First-principles data

| crystal | symmetry | case | functional | remark | substitution energy [eV] |
|---|---|---|---|---|---|
| beta-silicon nitride | P6₃/m | substitutional carbon impurity at the nitrogen site (site 1 of 2), 1/16 substitution | GGA-PBEsol | doubtful: it includes the strain energy of another functional's geometry | 3.80 |